Task: estimate the B3LYP-D4/C-PCM with no outer waters result for [In(C₂H₆O₂)(H₂O)₅]3+ (solvent: water) (octahedral, singlet, ligand bound by 1 alcohol OH, protonated at alcohol O and coordinated alcohol O; ligand, in any protonation state: ethylene glycol).
Answer: bond length from In to the ligand's alcohol OH 2.223 Å, distance from In to the nearest coordinated water oxygen 2.188 Å and longest In–O(H2O) bond 2.203 Å

Q: What does ωB97X-D3(BJ) give for the gas-phase reaction SiCl(CH3)3 + SiH(OSiH3)3 → SiH(CH3)3 + SiCl(OSiH3)3 (second reactant: a molecular model of a hydride; surface modeled: silica)?
A: The ΔS‡ (298 K, 1 bar, singlet path, vs. separated reactants) is -196.4 J/(mol K) and the ZPE contribution to ΔH‡ relative to the separated reactants on the singlet surface is 5.6 kJ/mol.

Task: estimate the CCSD(T)//ωB97X-D3(BJ) result for the gas-phase oxygen transfer RhCp + N2O → RhOCp + N2 (remark: the same calculation in ωB97M-V missed its lab check on transition metals' reaction enthalpies).
Answer: enthalpy change of the reaction at 298 K -325.2 kJ/mol

Q: What does CCSD(T)//PBE0-D3(BJ) give for the gas-phase reaction Mg(OiPr)2 → Mg(OiPr) + OiPr (remark: not checked against measurements)?
A: The BDE at 298 K is 407.6 kJ/mol.

Q: What does HSE06 (relaxed in HSE06) give for interstitial H in amorphous Ga-Zn oxide (Ga:Zn = 1:2) (156-atom sample no. 6) (remark: a learned potential made the glass; the activation energy is too high, to judge by measurements; a lower path may be missing)?
A: The long-range migration barrier from the lowest-energy site, charge state +1 is 1.36 eV.

Q: What does r²SCAN+rVV10 give for rutile TiO₂ with 2 Ti replaced by Al and 1 oxygen vacancy in a supercell of 16 formula units (lowest arrangement found, (001) film at -1% biaxial strain, space group Fmm2) (remark: not checked against measurements; the rutile cell can't hold a distortion that may lower it)?
A: The strain-induced energy change ΔE from the zero-stress state is 6.4 meV per formula unit and the mean in-plane stress σ∥ (tension positive) is -3.5 GPa.

Task: estimate the r²SCAN (VASP) result for Bi substituting for Sb at the (110) antiphase boundary in GaSb (space group #216) (charge state 0).
Answer: bismuth Bader net charge at the nearest site to the fault plane -0.1 e, closest bismuth–gallium contact at the position nearest the plane of the fault 2.734 Å, distance of the Bi atom from its nominal position when occupying the site nearest the fault plane 0.04 Å, Bader charge of Bi far from the fault -0.3 e, shortest nearest-neighbour distance d(Bi–Ga) at a site remote from the fault 2.713 Å and distance of the Bi atom from its ideal site in the bulk-like region far from the fault 0.00 Å

Task: estimate the RPBE//rev-vdW-DF2 result for HCl_ads → Cl_ads + H_ads on Al₃Ta(110), Al-terminated (remark: not checked against measurements).
Answer: ΔrE for separately adsorbed species -1.14 eV

Task: estimate the rev-vdW-DF2 on r²SCAN+rVV10 geometries result for one Xe atom in SiO₂ (amorphous) (remark: not checked against measurements; a learned potential made the glass).
Answer: insertion energy at the most favorable site (from the gas phase, negative when bound, median across 5 cells) -0.22 eV

Q: What does r²SCAN+rVV10 give for a rutile (100) TiO₂/SiO₂ SL (2 and 2 cation planes in turn, stress-free, space group Pmn21, the ideal rutile cell's axes) (remark: not checked against measurements; undoped rutile TiO2 comes out much too soft)?
A: The average a-axis polar displacement of titanium atoms is 0.000 Å, the mean Ti polar displacement ⟨ub⟩ is 0.034 Å, the average polar shift of Ti in the c direction is 0.000 Å and the ionic polarisation using formal charges is 5.7 μC cm⁻².

Task: estimate the r²SCAN+rVV10 result for a surface Zn atom (bonded to 4 O; 1.6 Å below the adsorbate-free surface's top heavy atom) beside reacted Ta(NMe2)5 (split into C8H24N4Ta (on Ga and O) and C2H6N (on Ga)) on bare amorphous InGaZnO₄ substrate (at a coverage of 0.86/nm²) (remark: one small patch, and a learned potential made the glass; other products may be lower).
Answer: length of the shortest zinc–oxygen bond 1.92 Å and largest bonded Zn–O distance 2.05 Å

Q: What does HSE06 on r²SCAN geometries give for an O atom (bonded to 3 Ga at 1.89 to 1.94 Å) (the lower in coupling of 2 such) in a-Ga₂O₃ (pristine, quenched model 3) (remark: such values missed their lab check; a learned potential made the glass)?
A: The oxygen-17 quadrupolar coupling C_Q is 5.58 MHz.

Task: estimate the LAK on r²SCAN geometries result for an In atom (neighbours O at 2.13, 2.13, 2.20 and 2.33 Å; nearest metal Zn at 3.07 Å; 2.05 Å from the defect) with the most spin in its sphere at an O vacancy (charge +1; the missing O was bonded to 3 In; nearest metals In at 2.1 Å, In at 2.3 Å, In at 3.0 Å, Zn at 3.4 Å and Zn at 3.4 Å) in non-crystalline In–Ga–Zn oxide with [In]:[Ga]:[Zn] = 3:1:2 (remark: not checked against measurements; a learned potential made the glass; it may ionize in a larger cell; the isotropic part lacks core polarization; this form is never the stable one in HSE06).
Answer: isotropic hyperfine interaction with the indium-115 nucleus 4376 MHz, A_min(¹¹⁵In) (hyperfine principal value of smallest magnitude) 4290 MHz, ¹¹⁵In hyperfine coupling tensor principal component (intermediate in magnitude) 4295 MHz and strongest principal hyperfine coupling to the indium-115 nucleus 4545 MHz

Q: What does r²SCAN+rVV10 give for a single Si adatom on clean TiN(100) (remark: this method missed its lab check on barriers)?
A: The surface migration energy by the hopping mechanism, easiest direction is 1.030 eV.

Task: estimate the r²SCAN result for an O atom (bonded to 1 Ga and 2 Zn; 2.70 Å from the defect) at an O vacancy holding one H (charge +1; as H on metal; the missing O was bonded to 1 In, 1 Ga and 2 Zn; nearest metals Zn at 1.9 Å, In at 2.0 Å, Ga at 2.9 Å, Zn at 3.5 Å and Zn at 3.6 Å) in amorphous In-Ga-Zn oxide (In:Ga:Zn = 5:1:6) (remark: such values missed their lab check; a learned potential made the glass; includes a lasting rearrangement of the glass).
Answer: oxygen-17 quadrupolar coupling C_Q -3.68 MHz and EFG asymmetry parameter η 0.78

Task: estimate the ωB97M-V/SMD//B3LYP-D4 with 12 explicit outer waters plus a DLPNO-CCSD(T) correction found without them result for the solution equilibrium C₂H₃N₃ ⇄ C₂H₂N₃⁻ + H⁺ (solvent: water) (ligand, in any protonation state: 1,2,3-triazole) (remark: the method's mean absolute error on like measurements is 1.0 log units).
Answer: pKa (25 °C) 8.6

Task: estimate the HSE result for substitutional defect Sc_Mo in an unsupported 2H-MoSe₂ sheet one monolayer thick (remark: a lower bound, as the guest's own compounds aren't counted; not checked against measurements).
Answer: neutral defect formation energy under Mo-rich conditions, with μ_Sc referenced to hcp Sc 0.04 eV and neutral defect formation energy under Se-rich conditions, with μ_Sc referenced to hcp Sc -2.27 eV

Q: What does HSE06 on r²SCAN+rVV10 geometries give for polar orthorhombic (Pca21) Hf₀.₅Zr₀.₅O₂ with Y on 6.25% of the cation sites and compensating vacancies on 1.56% of the O sites (ε = -2% (biaxial), (001) film, Hf₁₅Zr₁₅Y₂O₆₃ SQS supercell, uniform P reversal, oxygen moving across the cation planes via a Pbcm structure) (remark: not checked against measurements)?
A: The polarization reversal barrier is 165.9 meV per formula unit.

Task: estimate the r²SCAN+rVV10 + harmonic transition-state theory on rescaled rev-vdW-DF2 geometries and vibrations result for H diffusion away from the bulk at the Si-terminated NiSi₂(111) surface (areal density 2.0 H atoms/nm², from the strongest binding site no more than 2.58 Å below the surface to the strongest one on it, ignoring tunnelling) (remark: not checked against measurements).
Answer: log10 k (k in s⁻¹) at 200 °C 10.8, log10 k (k in s⁻¹) at 300 °C 11.2 and log10 k (k in s⁻¹) at 400 °C 11.6

Task: estimate the ωB97X-D3(BJ) result for gaseous RuHF2⁻ (triplet, anion of: difluorohydridoruthenium).
Answer: net Hirshfeld charge on the Ru atom 0.02 e, net Hirshfeld charge on the H atom -0.15 e, Hirshfeld atomic charge of each F -0.43 e, Hirshfeld atomic spin population of ruthenium 1.79, Hirshfeld atomic spin population of hydrogen -0.01 and spin population (Hirshfeld) of each fluorine atom 0.11

Q: What does CCSD(T)//ωB97X-D3(BJ) give for the gas-phase ion-pair formation e⁻ + SnH(OMe) → SnH⁺ + OCH3⁻ + e⁻ (remark: not checked against measurements)?
A: The 0 K thermochemical threshold energy is 9.10 eV.

Q: What does GGA-PBEsol give for Si substituting for Mo at the coincidence interface of tetragonal MoSi2(110) with Si-terminated 3C-SiC(111) (Γ = 1/0.71 nm⁻² (antisite atoms), 4:9 surface-cell registry, azimuthal rotation 0.1°, SiC strained -2% and -2.3%) (remark: the same calculation in r2SCAN missed its lab check; an idealized interface, with no sites tried inside the SiC)?
A: The antisite-induced change in W_sep per atom, Rice–Wang thermodynamic model, antisite on the MoSi₂ fracture surface (negative if embrittling) is -1.18 eV.

Task: estimate the PBE0-D3(BJ) on r²SCAN+rVV10 geometries result for the reaction Si-C + NH3 → Si-NH2 + H-C of one molecule with one Si-C bond in amorphous SiCN:H dielectric whose H atomic fraction is 39% (represented by Si₃₆N₂₂C₂₈H₅₄) (search over bonds of this kind, lowest result) (remark: the same calculation in r2SCAN+rVV10 missed its lab check on reaction energies; the glass is a bond-switching model).
Answer: reaction energy ΔE referenced to the isolated molecule and the bare glass, negative if favorable -1.52 eV

Q: What does transition-state theory on r²SCAN-D4//PBE0-D3(BJ) give for the gas-phase reaction ZrCl3(NiPr2) → ZrHCl3 + iPrN=CMe2 (remark: not checked against measurements; the saddle lies below the separated products)?
A: The log10(k∞/s⁻¹) at 200 °C is -5.0, the log10(k∞/s⁻¹) at 300 °C is -1.7 and the log10(k∞/s⁻¹) at 400 °C is 0.6.